Computed values

CdLi$_2$Se$_2$SiTe$_2$ (space group C2) | r2SCAN0 | ΔE$_{mix}$ vs. I-42m Li$_2$CdSiSe$_4$ and I-42m Li$_2$CdSiTe$_4$: 6.678 meV per atom